{"formula": "fluorinated β-Ga2O3(010), with 11.6 F per nm²", "case": "ligand transfer F* + Si(CH3)4 → CH3* + SiF(CH3)3, which hands CH3 to a top Ga atom (originally bonded to 3 F and 2 O), 1.37 nm² cell", "xc": "r2SCAN+rVV10", "remark": "the surface is metastable, as it has a lower form", "Bader charge of the reacting F atom at the transition state [e]": -0.79, "Bader charge of the reacting Si atom at the transition state [e]": 2.86, "Bader charge of the reacting C atom at the transition state [e]": -0.39}